Within PET-MAD-S 1.6 (machine-learned potential), rhombohedral CuBiS$_{2}$ [R3m] is found to have an enthalpy of formation of -0.17 eV/atom. As measured, CuBiS2 (Pnma) has a formation enthalpy of -138.2 kJ/mol (298 K, EMF). ScTaO4 [P-4m2] was studied in BLYP (remark: doubtful: it includes the strain energy of another functional's geometry), where its enthalpy of formation equals -3.23 eV/atom. rhombohedral Fe$_{4}$MnNi$_{2}$ [R-3m] was studied in PBE, where its enthalpy of formation equals 0.11 eV/atom. trigonal Ta$_{2}$HfNbCo$_{6}$Ge$_{2}$ [P3m1] was studied in r2SCAN (remark: doubtful: it includes the strain energy of another functional's geometry), where its enthalpy of formation equals -0.27 eV/atom. rhombohedral PbSnCTe [R3m] was studied in SevenNet-l3i5 (machine-learned potential) (remark: doubtful: it includes the strain energy of another functional's geometry), where its enthalpy of formation equals 0.51 eV/atom. zinc-blende GaAs [F-43m] was studied in rSCAN, where its enthalpy of formation equals -0.46 eV/atom. In the lab, it shows a formation enthalpy of -74 kJ/mol (zincblende). L12 VPd$_{3}$ was studied in SCAN, where its enthalpy of formation equals -0.28 eV/atom. tetragonal Hf$_{2}$Li [I4/mmm] was studied in r2SCAN+SOC, where its enthalpy of formation equals 0.17 eV/atom. RuO2 [P42/mnm] was studied in PBE (remark: doubtful: it includes the strain energy of another functional's geometry), where its enthalpy of formation equals -1.02 eV/atom. Experimentally, RuO2 (P42/mnm) has a formation enthalpy of -305 kJ/mol, or -1.054 eV/atom. CdBe4STe4 [Imm2] was studied in PBEsol, where its enthalpy of formation equals -0.33 eV/atom. trigonal TaW$_{3}$S$_{4}$Se$_{4}$ [P3m1] was studied in PBE (remark: doubtful: it includes the strain energy of another functional's geometry), where its enthalpy of formation equals -0.72 eV/atom. Within PBE+D3, trigonal Al$_{2}$B$_{4}$N$_{5}$As [P3m1] (remark: doubtful: it includes the strain energy of another functional's geometry) is found to have an enthalpy of formation of -0.59 eV/atom.